First-principles data

| crystal | space group | case | functional | remark | result |
|---|---|---|---|---|---|
| V3RuRh4 | Amm2, orthorhombic | neutral vanadium monovacancy (site 1 of 3), 32-atom cell | r2SCAN | - | near-Fermi-level density of states (DOS, window half-width ≈ 0.4 eV) 0.830 states/eV per atom; spin polarization P close to the Fermi level 11.92 %; total spin moment per cell 8.738 Bohr magnetons; largest local spin magnetic moment μ_spin 1.320 Bohr magnetons |
| Pt2Ni3B2 | C2/m | - | r2SCAN | - | near-Fermi-level density of states (DOS, window half-width ≈ 0.4 eV) 0.556 states/eV per atom |
| TiNb2WAl12 | Cmm2 | neutral H interstitial, 48-atom cell | BEEF-vdW | - | near-Fermi-level density of states (DOS, window half-width ≈ 0.4 eV) 0.224 states/eV per atom |
| Hf4In2BN | P-3m1 | Pb substituting for In, 1 in 8 | r2SCAN | - | near-Fermi-level density of states (DOS, window half-width ≈ 0.4 eV) 0.349 states/eV per atom |
| Hf2PtPb | P4/mmm | - | LDA | - | near-Fermi-level density of states (DOS, window half-width ≈ 0.4 eV) 0.865 states/eV per atom |
| MnZnFe4O8 | F-43m, cubic | neutral O monovacancy (next to 3 Fe and 1 Mn), 28-atom cell | PBEsol | - | near-Fermi-level density of states (DOS, window half-width ≈ 0.4 eV) 0.659 states/eV per atom; spin polarization P close to the Fermi level -81.08 %; total spin moment per cell 18 Bohr magnetons; largest local spin magnetic moment μ_spin 3.855 Bohr magnetons |
| Zr3AlSe | Cmcm, orthorhombic | - | LDA | - | near-Fermi-level density of states (DOS, window half-width ≈ 0.4 eV) 0.620 states/eV per atom |
| Co6CuPd | Pmm2, orthorhombic | - | HLE17 | - | near-Fermi-level density of states (DOS, window half-width ≈ 0.4 eV) 0.816 states/eV per atom; spin polarization P close to the Fermi level -74.88 %; largest local spin magnetic moment μ_spin 1.752 Bohr magnetons |
| Sc3VRu4 | P4/mmm, tetragonal | substitutional Zr impurity at the Sc site (14-fold site), 1 in 12 | HSE06 | doubtful | near-Fermi-level density of states (DOS, window half-width ≈ 0.4 eV) 0.321 states/eV per atom |
| HfTaNb | P3m1, trigonal | substitutional Zr impurity at the Nb site, 1 in 9 | PBEsol | - | near-Fermi-level density of states (DOS, window half-width ≈ 0.4 eV) 1.261 states/eV per atom |
| Sb8Se3 | C2/m, monoclinic | substitutional Br impurity at the Se site (3-fold site), 1 in 9 | MS-PBEl | - | near-Fermi-level density of states (DOS, window half-width ≈ 0.4 eV) 0.261 states/eV per atom |
| Ba3CaLa2N4 | Pm, monoclinic | - | vdW-DF-cx | - | near-Fermi-level density of states (DOS, window half-width ≈ 0.4 eV) 0.290 states/eV per atom |
| beta-WB | - | substitutional vanadium impurity at the W site, 1 in 14 | r2SCAN+SOC | - | near-Fermi-level density of states (DOS, window half-width ≈ 0.4 eV) 0.365 states/eV per atom |
| ScIrCoB2 | I-4m2 | - | AM05 | - | near-Fermi-level density of states (DOS, window half-width ≈ 0.4 eV) 0.484 states/eV per atom |
| Ta2NbSb | P42/mmc | - | r2SCAN | - | near-Fermi-level density of states (DOS, window half-width ≈ 0.4 eV) 0.524 states/eV per atom |
| NbIr2Co | P4/mmm | - | r2SCAN+rVV10 | - | near-Fermi-level density of states (DOS, window half-width ≈ 0.4 eV) 0.519 states/eV per atom |
| HfNb2WC3 | R3m | Zr substituting for Nb (3-fold site), 1 in 14 | HSE06 | - | near-Fermi-level density of states (DOS, window half-width ≈ 0.4 eV) 0.289 states/eV per atom |
| Y2ZnAl | Fm-3m | - | vdW-DF3-opt1 | - | near-Fermi-level density of states (DOS, window half-width ≈ 0.4 eV) 0.677 states/eV per atom |
| HfZr4MoN6 | P3m1 | Ta substituting for Zr (site 1 of 4), 1 in 16 | PBEsol | - | near-Fermi-level density of states (DOS, window half-width ≈ 0.4 eV) 0.356 states/eV per atom |
| WC-type HfS | P-6m2, hexagonal | - | r2SCAN+rVV10 | - | near-Fermi-level density of states (DOS, window half-width ≈ 0.4 eV) 0.085 states/eV per atom |
| HfTi3C2As2 | P3m1, trigonal | substitutional Ta impurity at the Ti site (site 1 of 3), 1 in 12 | HSE06 | - | near-Fermi-level density of states (DOS, window half-width ≈ 0.4 eV) 0.428 states/eV per atom |
| AuCuSn2 | P-3m1 | - | r2SCAN+D3(BJ)-ATM | - | near-Fermi-level density of states (DOS, window half-width ≈ 0.4 eV) 0.303 states/eV per atom |
| Mg5ZnGa4 | P4/mmm, tetragonal | neutral antisite Zn on the Ga sublattice (site 2 of 2), 40-atom cell | PBEsol | - | near-Fermi-level density of states (DOS, window half-width ≈ 0.4 eV) 0.360 states/eV per atom |
| Ti3Cu2AgS8 | R-3m | - | PBEsol | - | near-Fermi-level density of states (DOS, window half-width ≈ 0.4 eV) 0.411 states/eV per atom; isotropic shear modulus μ (Hill approximation) 26.71 GPa; isotropic Young's modulus in the Voigt–Reuss–Hill (VRH) scheme 73.33 GPa; C11 141.8 GPa; C12 65.08 GPa; C13 74.77 GPa |